Calculated properties

compound & symmetry & theory & result \\
\hline
Hf2 N3 Ti2 & C2/m, No. 12 & r²SCAN & mean Bader basin volume (Hf) 13.3 Å³; mean Bader basin volume (Ti) 11.1 Å³; mean Bader basin volume (N) 11.7 Å³ \\
CaBi3S6 & P21/m & r²SCAN+rVV10 & mean Bader basin volume (Ca) 13.5 Å³; mean Bader basin volume (Bi) 21.7 Å³; mean Bader basin volume (S) 28.7 Å³ \\
Mg7 Sn1 & I4/mmm, No. 139 & r²SCAN & mean Bader basin volume (Mg) 17.6 Å³; mean Bader basin volume (Sn) 56.8 Å³ \\
Cr1 Hf1 Na1 O4 & Imma, No. 74 & r²SCAN+U & mean Bader basin volume (Na) 8.4 Å³; mean Bader basin volume (Cr) 8.2 Å³; mean Bader basin volume (Hf) 10.2 Å³; mean Bader basin volume (O) 14.9 Å³ \\
Th3P4-type Gd3S4 & - & r²SCAN & mean Bader basin volume (Gd) 16.5 Å³; mean Bader basin volume (S) 24.7 Å³ \\
Zr4PdCu3 & Pmm2 & r²SCAN & mean Bader basin volume (Zr) 16.0 Å³; mean Bader basin volume (Pd) 22.8 Å³; mean Bader basin volume (Cu) 18.9 Å³ \\
Al8 Ca1 Cu4 & I4/mmm, No. 139 & r²SCAN & mean Bader basin volume (Ca) 13.1 Å³; mean Bader basin volume (Cu) 18.8 Å³; mean Bader basin volume (Al) 13.5 Å³ \\
Al1 Ge3 K1 O8 & Cm, No. 8 & r²SCAN & mean Bader basin volume (K) 16.8 Å³; mean Bader basin volume (Al) 3.2 Å³; mean Bader basin volume (Ge) 6.1 Å³; mean Bader basin volume (O) 12.1 Å³ \\
P4 Si1 Sr4 & P-43n, No. 218 & r²SCAN+rVV10 & mean Bader basin volume (Sr) 20.0 Å³; mean Bader basin volume (Si) 9.0 Å³; mean Bader basin volume (P) 37.4 Å³ \\
Hf5 Ir3 & P6_3/mcm, No. 193 & r²SCAN & mean Bader basin volume (Hf) 14.6 Å³; mean Bader basin volume (Ir) 25.8 Å³ \\
Sr2Pd3AgAl4 & P-4m2 & r²SCAN & mean Bader basin volume (Sr) 18.6 Å³; mean Bader basin volume (Pd) 31.6 Å³; mean Bader basin volume (Ag) 26.1 Å³; mean Bader basin volume (Al) 11.8 Å³ \\
In1 Mn1 S4 Zn1 & Imma, No. 74 & r²SCAN & mean Bader basin volume (Zn) 13.9 Å³; mean Bader basin volume (Mn) 10.3 Å³; mean Bader basin volume (In) 14.4 Å³; mean Bader basin volume (S) 25.3 Å³ \\
O6 Pd2 Sb1 & P4_2/mnm, No. 136 & r²SCAN & mean Bader basin volume (Pd) 11.3 Å³; mean Bader basin volume (Sb) 9.5 Å³; mean Bader basin volume (O) 11.5 Å³ \\
BaAlGeH & P3m1 & r²SCAN & mean Bader basin volume (Ba) 27.0 Å³; mean Bader basin volume (Al) 9.7 Å³; mean Bader basin volume (Ge) 39.3 Å³; mean Bader basin volume (H) 10.1 Å³ \\
TaV5Ga6 & P2/m & r²SCAN & mean Bader basin volume (Ta) 16.6 Å³; mean Bader basin volume (V) 12.0 Å³; mean Bader basin volume (Ga) 16.6 Å³ \\
KGaOS & Pmc21 & r²SCAN & mean Bader basin volume (K) 20.9 Å³; mean Bader basin volume (Ga) 11.1 Å³; mean Bader basin volume (O) 17.4 Å³; mean Bader basin volume (S) 34.6 Å³ \\